Simulation summary

3C-silicon carbide in F$\bar{4}$3m, In$_{\mathrm{Si}}$ center, site fraction 1/27 | DFT-PBE (remark: doubtful: it includes the strain energy of another functional's geometry) | energy of substitution: 4.37 eV